DFT results

## an extra Na atom in organosilicate glass (SiCOH) with one methyl group to each Si, charge 0, mean over cells
DD-PBE0 on r2SCAN geometries results
remark: not checked against measurements; the glass is a bond-switching model
barrier to diffuse 10 Å from its lowest-energy site: 0.68 eV

## SiO₂(101) (α-cristobalite, single SiOH: 4.9 nm⁻²), C atom (in C6H20HfN3O3Zr; bonded to 3 H and N; one of 6 alike) of the adsorbed product of the step Hf-O-H* + Zr(NMe2)4 → Hf-O-Zr(NMe2)3* + HNMe2 (earlier: HfCl4 binds at O-H and loses Cl as HCl, then H2O replaces the grafted group's Cl with OH, releasing HCl (three times)), adsorbed at a surface density of 0.61 × 10¹⁴ per cm²
HSE06 ΔSCF on r2SCAN+rVV10 geometries results
remark: not checked against measurements; the product may have lower forms
C 1s core-level shift relative to C bonded to 3 H and N in gas-phase Zr(NMe2)4: -0.22 eV

## ZrO₂ with an amorphous structure, one H2O molecule, most stable location in one simulation box, center-to-nearest-atom distance in undisturbed glass: 2.34 Å, shortest contact: H···O 1.57 Å
r2SCAN+rVV10 results
remark: not checked against measurements; a learned potential made the glass; for the intact gas, which may also react with the glass
ΔE_sol (free gas → dissolved state, negative if exothermic): -0.98 eV
zero-point vibrational energy (ZPVE) correction to the solution energy: 0.11 eV

## Σ5 (210)[001] symmetric tilt CSL boundary in L1₂ Al₃Sc with Al substituted by Ru, area per solute atom of 1.12 nm²
DFT (PBEsol) results
remark: not checked against measurements
solute-induced change in the work of separation per solute atom in the Rice-Wang model, lowest-energy site on either fracture surface (negative = embrittling): 0.80 eV

## 1,2,4-triazole adsorbed on Ru(0001), with a full layer of H in fcc hollows, molecular adsorbate, areal density 0.99 nm⁻²
r2SCAN+rVV10 results
Q_Bader(adsorbate), net: 0.08 e
Δφ upon adsorption: -0.54 eV

## C grain-boundary diffusion in the Σ = 11 (113)[1-10] symmetric tilt GB of FCC Rh
DFT (PBEsol) results
remark: the same calculation in r2SCAN missed its lab check
relative energy of substitutional C, referenced to the most stable C state there: 1.78 eV
energy difference between interstitial C and the most stable state of C there: 0.00 eV

## amorphous In-Ga-Zn oxide (In:Ga:Zn = 4:1:1), O atom (bonded to 3 In and 1 Zn; 2.81 Å from the defect) at interstitial H (charge +1; as a hydroxyl; nearest metals Zn at 2.3 Å, In at 2.6 Å, Ga at 2.7 Å, In at 2.7 Å and In at 2.9 Å)
LAK on r2SCAN geometries results
remark: such values missed their lab check; a learned potential made the glass; includes a lasting rearrangement of the glass
oxygen-17 quadrupolar coupling C_Q: 2.74 MHz

## divacancy formed by removing one Mo atom and an adjacent Se atom from a freestanding 2H-MoSe₂ monolayer
rev-vdW-DF2 results
remark: such values missed their lab check
(1+/0) charge transition level above the VBM: -0.01 eV
donor ionization energy (1+/0): 1.50 eV
CTL (+1/0) w.r.t. vacuum: -5.54 eV
acceptor ionization energy (0/1−): 0.81 eV
(0/1−) charge transition level below the CBM: 0.68 eV
CTL (0/-1) w.r.t. vacuum: -4.72 eV